Calculated properties

* single Cu interstitial in a-C:H with 36% H content, Fermi level at mid-gap: DD-PBE0 on r2SCAN geometries (remark: not checked against measurements; the glass is a bond-switching model) thermodynamically stable charge state 0.00 e
* HBr/Si0.5Ge0.5(100)-p(2×2), bare surface, buckled dimers, coverage 0.82 per nm², reacted: split into Br (on Si) and H (on Ge), 1 Br-H bond opened: RPBE-D3//r2SCAN+rVV10 (remark: the same calculation in r2SCAN+rVV10 missed its lab check; one random arrangement of the alloy; other products may be lower) adsorption energy of the reacted state relative to the gas-phase molecule (negative if exothermic) -2.08 eV
* aqueous-phase deprotonation step [CdCl2(H2O)4] → [CdCl2(OH)(H2O)2]⁻ + H2O + H⁺: ωB97M-V/SMD//B3LYP-D4 with 12 explicit outer waters (remark: this method missed its lab check; the method's mean absolute error on like measurements is 1.6 log units) pKa (25 °C) 9.3, ΔG°_rxn(25 °C) 53.1 kJ/mol
* monoclinic HfO2 [P21/c], Sr on Hf's site, net spin 0 μB at charge 0 and 1 μB at charge -1, in a metastable form at charge 0: HSE (remark: one charge is never the lowest (negative U); from an extrapolated curve; such barriers missed their lab check, and real ones can be far lower) classical barrier for electron capture at charge state 0 (configuration-coordinate diagram) 0.01 eV, Eb (Marcus), electron capture, q = 0 0.06 eV
* gaseous Mo(N(CH3)2)3(CH3O): ωB97X-D3(BJ) μ 1.34 D
* gaseous WO: ωB97M(2)//PBE0-D3(BJ) (remark: spin-orbit coupling is treated only roughly; a ground state's spin is unsure) EBS − ET (broken-symmetry singlet vs triplet) 37.5 kJ/mol
* a-Si3N4 with an areal density of 4.3 per nm² for NH2 and 4.3 per nm² for NH, bis(ethylcyclopentadienyl)ruthenium adsorbed, 1.16 nm² cell: r2SCAN+rVV10 (remark: not checked against measurements; crowded by its periodic images; one patch of a glass that a learned potential made; the slab has a lower form) adsorption energy of the intact molecule, negative when bound -0.91 eV
* first transition state in the aqueous cleavage of the Si-C bond of Si(OSiH3)2(OH)-CH3 (a cluster model of a low-k organosilicate) by HF, 3 further explicit waters, etchant at 1 mol/L, associative path; at this point: Si-F forms and 2 H transfers: B3LYP-D4/C-PCM internuclear distance of the scissile Si–C bond to the leaving group 1.864 Å, imaginary-mode frequency νi (magnitude) 503 cm^-1, forming Si–F bond distance 1.983 Å, ∠(incoming group···central atom–leaving group) 86 deg
* clean W(110) surface, tetrakis(dimethylamido)hafnium adsorbed on a full inhibitor layer of hexafluoroacetylacetone (enol) (bound by Hhfac → C5HO2F6* + ½ H2; 2.0 per nm²), less one molecule per cell,, 1.48 nm² cell: transition-state theory on r2SCAN+rVV10 (remark: not checked against measurements; with estimated vibrations) Arrhenius E_des for intact molecular desorption at 250 °C 1.52 eV, log10 of the attempt frequency for molecular desorption in s⁻¹ at 250 °C 23.7, log10 of the molecular desorption rate constant in s⁻¹ at 150 °C 5.6, log10 of the molecular desorption rate constant in s⁻¹ at 250 °C 9.0, log10 of the molecular desorption rate constant in s⁻¹ at 350 °C 11.4
* adsorbed RuF3 on the Ru/Si-terminated (110) surface of CsCl-type RuSi: rev-vdW-DF2 (remark: this method missed its lab check) surface binding energy of the adsorbate, Eb (negative if bound) -3.98 eV, formation energy referenced to solid Ru and gas-phase HF and H2 0.46 eV
* Hf2Si2O5N2 in the amorphous state, reaction Hf-N + H2O → Hf-OH + H-N of one molecule with one Hf-N bond, at one 2.08 Å bond picked as typical, with the attacked Hf bonded to 5 O and 2 N, and the leaving N to 1 Si and 2 Hf at angles of 106° and 122° to the bond: rev-vdW-DF2 on r2SCAN+rVV10 geometries (remark: barely checked against measurements; a learned potential made the glass; other bonds change too; probably about 0.2 eV too low, to judge by coupled cluster on molecules; the search is unsure in glasses with a metal; the attacked bond doesn't fully break) ETS (vs. free gas + empty glass) 0.93 eV
* Kr + Tl system (two neutral atoms in free space), lowest electronic state found, relative to the separate atoms: scalar-relativistic ωB97M-V (remark: not checked against measurements; lacks spin-orbit coupling, which matters here) interaction potential at an internuclear distance of 1.1 Å 169.9 eV, interaction potential at an internuclear distance of 1.2 Å 113.0 eV, interaction potential at an internuclear distance of 1.3 Å 76.68 eV, interaction potential at an internuclear distance of 1.4 Å 52.79 eV, interaction potential at an internuclear distance of 1.5 Å 36.73 eV, interaction potential at an internuclear distance of 1.6 Å 25.77 eV
* the gas-phase dissociation ZrBr4⁺ → ZrBr3⁺ + Br: ωB97M-V//ωB97X-D3(BJ) (remark: not checked against measurements) fragmentation energy at 0 K 1.44 eV
* bare Si(100) in the p(2×2) buckled-dimer reconstruction, Ga atom (bonded to 3 C, and to Si of the surface) of intact adsorbed GaMe3, coverage 0.85 per nm²: HSE06 ΔSCF on r2SCAN+rVV10 geometries (remark: not checked against measurements; at best metastable, as a reacted form is lower) ΔBE(Ga 2p3/2) relative to Ga bonded to 3 C in GaMe3(g) -3.07 eV
* Ni_5 on TiN(111) whose next N layer is fully replaced by O, lowest form found, unreacted with the surface: RPBE (remark: the same calculation in r2SCAN+rVV10 missed its lab check; an idealized termination) island binding energy per atom with respect to well-separated adatoms (> 0 if bound) 0.68 eV, adatom detachment energy (one atom, final state an isolated adatom) 0.69 eV, formation energy per metal atom (reference: bulk metal) 1.54 eV, E_bind per atom, free-atom reference (positive = stable) 2.59 eV
* C2H6* on Al/Co-terminated CoAl(110): optB88-vdW//rev-vdW-DF2 (remark: the same calculation in rev-vdW-DF2 missed its lab check on binding energies) harmonic Gibbs free energy of adsorption at 10 Pa and 200 °C 0.67 eV, harmonic Gibbs free energy of adsorption at 10 Pa and 300 °C 0.86 eV, harmonic Gibbs free energy of adsorption at 10 Pa and 400 °C 1.04 eV